Simulation summary

formula, symmetry, system, theory, ΔE relative to the P1 configuration [meV/atom]
InGaSb2, Cm, Cm order, MACE-MPA-0 (machine-learned potential), 6.500